DFT results

DFT-PBEsol gives an isolated Ag adatom at the A-type step (square microfacet) of Pt(111) a distance to the closest Pt atom at the foot of the step of 2.72 Å, a Bader atomic charge at the step foot of 0.26 e and a magnitude of the Hirshfeld spin moment at the step's foot of 0.00 Bohr magnetons.